First-principles data

compound & case & method & remark & result \\
\hline
amorphous In-Ga-Zn-O (In:Ga:Zn = 3:1:2) & In atom (bonded to 6 O at 2.13 to 2.42 Å), no defects, quench #7 & DFT (r2SCAN) & such values missed their lab check, which had only other elements; a learned potential made the glass & quadrupole coupling C_Q of ¹¹⁵In 244 MHz; field-gradient asymmetry η 0.33 \\
amorphous InGaZnO$_4$ quenched at 3 K/ps & Zn atom (bonded to 4 O; 3.79 Å from the defect) at an O vacancy (charge +2; the missing O was bonded to 3 Ga; nearest metals Ga at 1.7 Å, Ga at 2.1 Å, Ga at 2.7 Å, Ga at 2.7 Å and In at 3.3 Å) & DFT (r2SCAN) & not checked against measurements; a learned potential made the glass; includes a lasting rearrangement of the glass; without the cell's charged background, about 0.2 eV higher per unit of positive charge; with the core hole its sign may differ & initial-state Zn 1s binding-energy shift (relative to its element's mean in the defect-free film) -0.12 eV; initial-state Zn 1s binding-energy shift (relative to the same atom without the defect) 0.07 eV \\
Y-doped wurtzite AlN with Y on 8.33% of cation sites & (0001) film, +1% epitaxial strain, one Al$_{44}$Y$_4$N$_{48}$ SQS supercell, single-domain state & DFT (r2SCAN) & not checked against measurements & elastic constant C11 342 GPa; elastic constant C12 127 GPa; elastic constant C13 110 GPa; elastic constant C33 306 GPa; elastic constant C44 114 GPa \\
amorphous In-Ga-Zn-O (In:Ga:Zn = 4:2:3) & O vacancy (charge +1; the missing O was bonded to 1 In, 1 Ga and 2 Zn; nearest metals Ga at 1.9 Å, Zn at 2.2 Å, Zn at 2.2 Å, In at 2.9 Å and Ga at 3.2 Å) & hybrid DFT (HSE06) & not checked against measurements; a learned potential made the glass & energy relative to the mean of the two neighbouring charge states (positive if this form is never stable) 0.71 eV \\
tetragonal (P42/nmc) Hf0.5Zr0.5O2 with Ca on 3.12% of the cation sites and compensating vacancies on 1.56% of the O sites & clamped to the polar phase's (111) plane at 0% biaxial strain, in its own lowest orientation, one quasi-random Zr16Hf15CaO63 cell & r²SCAN+rVV10 & - & effective coordination number of O 3.3; mean bond length of O 2.147 Å \\
lone Cu adatom on two epitaxial Pd monolayers strained to the in-plane lattice of the underlying W(110) & - & RPBE & not checked against measurements; the added element's arrangement is assumed & hopping diffusion barrier in the easiest direction 0.408 eV \\
the reaction Ir(Cp)* → Ir* + (Cp)* on Ir(111) precovered with 5.8 O per nm² & 1.03 nm² cell & harmonic transition-state theory on rev-vdW-DF2 & this method missed its lab check on clean surfaces' barriers; DFT didn't follow the whole path & log10 of the forward rate constant in s⁻¹ (200 °C) -13.3; log10 of the forward rate constant in s⁻¹ (300 °C) -9.2; log10 of the forward rate constant in s⁻¹ (400 °C) -6.3; log10 of the backward rate constant in s⁻¹ (300 °C, per site at unit coverages) -4.1 \\
gaseous Hf(EtCp)(NMe2)2 & name: bis(dimethylamido)(ethylcyclopentadienyl)hafnium & binary-encounter-Bethe (BEB) theory on Hartree-Fock orbitals with an ωB97M-V threshold & not checked against measurements; Hartree-Fock's electronic state may differ from DFT's & electron-impact ionization rate coefficient (Maxwellian electrons, kT = 2 eV) 2.9e-15 m³/s; electron-impact ionization rate coefficient (Maxwellian electrons, kT = 3 eV) 1.3e-14 m³/s; electron-impact ionization rate coefficient (Maxwellian electrons, kT = 5 eV) 6.1e-14 m³/s; electron-impact ionization rate coefficient (Maxwellian electrons, kT = 10 eV) 2.7e-13 m³/s \\